Simulation summary

1. gas-phase ion-pair formation e⁻ + TeH(OSiMe3) → Te(OSiMe3)⁺ + H⁻ + e⁻: B2GP-PLYP-D3(BJ)//ωB97X-D3(BJ) (remark: not checked against measurements) thermochemical threshold at 0 K 9.81 eV
2. rhombohedral ZnInGaO₄ (space group R3m, rhombohedral), point defect Ir_{Zn}: DD-RSH-CAM minimum Ir–O interatomic distance in charge state 0 1.99 Å, Ir off-site displacement, q = 0 0.41 Å
3. gaseous Sb(OH)3, name: trihydroxoantimony: CCSD(T)//ωB97X-D3(BJ) (remark: not checked against measurements) vertical IP 10.50 eV, AIE 9.79 eV, adiabatic electron affinity (AEA) 0.15 eV, anion vertical detachment energy 1.87 eV
4. H atom transfer from adsorbed CoH(PF₃) to the Si-terminated CoSi₂(111) surface, leaving Co(PF₃)*: optB88-vdW//rev-vdW-DF2 (remark: the same calculation in rev-vdW-DF2 missed its lab check) forward activation barrier from the adsorbed reactant 0.14 eV
5. ionizing electron–molecule collision e + W(NH₂) → NH₂ + W⁺ + 2e in the gas phase: r2SCAN-D4//ωB97X-D3(BJ) (remark: not checked against measurements; a ground state's spin is unsure) thermochemical threshold at 0 K 11.23 eV
6. tetragonal BaTiO3 (space group P4mm), Co on Ti's site: r2SCAN with HSE06 band edges (remark: the perfect host is probably unstable at 0 K; less sure for a partly filled d or f shell; a charge may not be stable; the host's gap is unsure; this method missed its lab check) (+1/0) CTL above the VBM 0.96 eV, (+1/0) CTL below the CBM 2.34 eV, (0/-1) CTL above the VBM 1.01 eV, (0/-1) CTL below the CBM 2.30 eV, (-2/-3) CTL above the VBM 3.06 eV, (-2/-3) CTL below the CBM 0.25 eV
7. vacant O site with fluorine introduced, located close to where amorphous Al₂O₃ meets the (001) face of bixbyite In₂O₃, in bixbyite In₂O₃, 0.0 Å from interface 1: HSE06 (remark: one site in one model; not checked against measurements) ΔEr (exothermic if negative) for passivation with F₂ molecules as the atom source or sink, at εF = midgap of In₂O₃ (bixbyite) -4.67 eV, passivation reaction energy (negative if exothermic) from HF, releasing 1/2 H2 (Fermi level at mid-gap of bixbyite In2O3) -1.76 eV
8. gas-phase dissociative electron attachment e⁻ + Ta(tBu)Cl4 → TaCl4⁻ + tBu: r2SCAN-D4//ωB97X-D3(BJ) (remark: not checked against measurements; a ground state's spin is unsure) thermochemical threshold at 0 K 0.03 eV